Calculated properties

With PBE+U, we obtain for BaEuSnS4 in P21/c a maximum atom-resolved spin moment of 6.740 Bohr magnetons. Calculations on Pb2RuNbO6 in P4/mcc, tetragonal with LDA yield a maximum atom-resolved spin moment of 0.373 Bohr magnetons.